{"compound": "hexagonal BN", "system": "carbon-vacancy pair (C_B–Va_B), at the measured lattice, charge 0, spin 1, about Cs symmetry, nucleus: N with 3 B at 1.44 to 1.46 Å, 2.39 Å from the atom with the most spin", "method": "PBEsol on HSE06 geometries", "remark": "not fully relaxed; the sign means little, as η is near 1", "CQ(¹⁴N) [MHz]": 0.27}